compound  space group  case  method  ν_VRH  isotropic aggregate V_P [km s⁻¹]  transverse sound velocity v_t of the polycrystalline aggregate [km s⁻¹]  Debye temperature Θ_D from the average sound velocity [K]
TiMo3  Cmmm  -  r2SCAN  0.312  6.314  3.298  438.5
lithium zinc phosphide LiZnP  F-43m  at 3 GPa  PBEsol  0.211  6.460  3.910  526.0